Simulation summary

## InAg2Y [Fm-3m]
AM05 results
average DOS within approximately ±0.2 eV of the Fermi level: 0.339 states/eV per atom
mean magnitude of the group velocity on the Fermi surface: 7.290 10⁵ m/s

## RuTi3 [Immm]
r2SCAN+rVV10 results
average DOS within approximately ±0.2 eV of the Fermi level: 0.998 states/eV per atom
mean magnitude of the group velocity on the Fermi surface: 2.773 10⁵ m/s

## TaMo2W [P4/mmm], at the lattice parameters of WMo2Cr
PBEsol results
average DOS within approximately ±0.2 eV of the Fermi level: 0.431 states/eV per atom
mean magnitude of the group velocity on the Fermi surface: 8.045 10⁵ m/s

## ordered CuNiAs0.5P0.5 [P4mm]
r2SCAN results
average DOS within approximately ±0.2 eV of the Fermi level: 0.627 states/eV per atom
direction-averaged ωp: 5.605 eV
basal-plane Drude plasma energy ħω_p: 5.776 eV
Drude ħω_p (c-axis component): 5.245 eV
directionally averaged resistivity–mean free path product: 8.110 10⁻¹⁶ Ω m²
basal-plane ρλ: 7.601 10⁻¹⁶ Ω m²

## AgW7 [C2/m]
PBEsol results
average DOS within approximately ±0.2 eV of the Fermi level: 0.501 states/eV per atom
Voigt–Reuss–Hill shear modulus: 118.3 GPa
VRH-averaged elastic modulus E: 313.2 GPa
ν (Hill average): 0.323
vL (polycrystal): 4.973 km s⁻¹
transverse acoustic velocity vT in polycrystalline form: 2.541 km s⁻¹

## In2La3 [Immm], -1.2% (010) biaxial strain
r2SCAN+SOC results
average DOS within approximately ±0.2 eV of the Fermi level: 0.755 states/eV per atom
E(ε) − E(0): 2.006 meV atom⁻¹
average in-plane stress (tensile positive): -0.865 GPa

## Ga5N2Sb3 [Imm2]
SOGGA results
average DOS within approximately ±0.2 eV of the Fermi level: 0.241 states/eV per atom

## Mg3Sc3Zn2Al [P-62m]
SCAN results
remark: doubtful
average DOS within approximately ±0.2 eV of the Fermi level: 0.626 states/eV per atom

## Mg3Pd2 [P-3m1]
WC results
average DOS within approximately ±0.2 eV of the Fermi level: 0.379 states/eV per atom

## TiPdGe [P-62m]
SOGGA results
average DOS within approximately ±0.2 eV of the Fermi level: 0.542 states/eV per atom

## Mo3Ru2Cu3 [P-4m2]
rev-vdW-DF2 results
average DOS within approximately ±0.2 eV of the Fermi level: 0.827 states/eV per atom

## AgIr2Sc3 [P4/mmm]
HSE06 results
remark: doubtful
average DOS within approximately ±0.2 eV of the Fermi level: 0.274 states/eV per atom